r2SCAN meta-GGA gives Ti5Ru [C2/m] a bulk modulus K of 140 GPa.
r2SCAN, with independent particles gives YCo12B6 [#166] an extinction coefficient k of the film at 193 nm of 2.11 and a refractive index n of the film at 193 nm of 1.78.
HSE06 hybrid DFT gives CaLu2O4 [#62] a calculated Eg^dir of 5.34 eV.
r2SCAN meta-GGA gives the (310) surface of Zr5VSb2 [#140] a surface energy per unit area of 1.43 J m-2.
phonons alone in r2SCAN, at 300 K gives Ti2WB2 [P4/mbm] a mean free path of conduction electrons at 300 K with the r2SCAN meta-GGA of 8.7 nm.
r2SCAN meta-GGA predicts that the (111) surface of HfGe [#63] has a surface energy per unit area of 1.11 J m-2.
r2SCAN meta-GGA predicts that the (01-12) surface of HfTaN [P3m1] has a surface energy per unit area of 2.81 J m-2.
r2SCAN meta-GGA predicts that the (101) surface of Rh4GeAs3 [#6] has a surface energy per unit area of 1.21 J m-2.